We ran DFT (r2SCAN) on monoclinic Au3HSe2O8 (C2/m, monoclinic) and found that its mass density is 6.12 g/cm³, its signed distance to the hull of all other phases (positive above) is 40 meV atom⁻¹ and its cohesive energy is 3.34 eV per atom.
We ran r2SCAN+rVV10 on rhombohedral Mo2Ba3O9 (R-3c, rhombohedral) and found that its mass density is 6.14 g/cm³, its signed distance to the hull of all other phases (positive above) is -5 meV atom⁻¹ and its cohesive energy is 6.02 eV per atom.